DFT results

Cs4AgI3 in Cmmm (at 4 GPa) was studied in PBEsol, where its mean atomic volume equals 41.5 Å³/atom.
MoNbW$_{2}$C$_{2}$ in No. 6 was studied in r²SCAN, where its mean atomic volume equals 12.8 Å³/atom.
Bi$_{2}$SO$_{6}$ in No. 68 was studied in PBEsol, where its mean atomic volume equals 13.2 Å³/atom.
Within PET-OMAD-S (machine-learned potential), Ge$_{9}$C in No. 160 (+0.8% uniaxial strain along [0001]) is found to have a mean atomic volume of 20.6 Å³/atom.